- gas-phase MeCp protonolysis MeCpPtMe3 + HBr → Pt(CH₃)₃Br + MeCpH, MeCpH: 1-methylcyclopentadiene: ωB97M-V//ωB97X-D3(BJ) (remark: this method missed its lab check on transition metals' reaction enthalpies) 298 K reaction enthalpy 31.2 kJ mol⁻¹, reaction Gibbs free energy (T = 100 °C, p = 1 bar) 12.2 kJ mol⁻¹, reaction Gibbs free energy (T = 200 °C, p = 1 bar) 7.3 kJ mol⁻¹, reaction Gibbs free energy (T = 300 °C, p = 1 bar) 2.6 kJ mol⁻¹, reaction Gibbs free energy (T = 400 °C, p = 1 bar) -2.0 kJ mol⁻¹
- gas-phase conversion of Co(CH₂CHCH₂)(CO)₃ to CoI(CO)₃ via protonolysis by HI with release of CH₃CHCH₂: r²SCAN-D4//ωB97X-D3(BJ) (remark: the same calculation in ωB97M-V missed its lab check on transition metals' reaction enthalpies) 298 K reaction enthalpy -31.7 kJ mol⁻¹
- gas-phase conversion of Ti(CH₃O)Cl₃ to Ti(CH₃O)₂Cl₂ via protonolysis by CH₃OH with release of HCl: PW6B95-D3(BJ)//ωB97X-D3(BJ) (remark: the same calculation in ωB97M-V missed its lab check on transition metals' reaction enthalpies) 298 K reaction enthalpy 2.4 kJ mol⁻¹
- gas-phase abstraction Cu(Me-amd) + Cl → Cu(CH₃NC(CH₃)NCH₂) + HCl, Me-amd: N,N'-dimethylacetamidinate: r²SCAN-D4//ωB97X-D3(BJ) (remark: the same calculation in ωB97M-V missed its lab check on transition metals' reaction enthalpies) 298 K reaction enthalpy -138.8 kJ mol⁻¹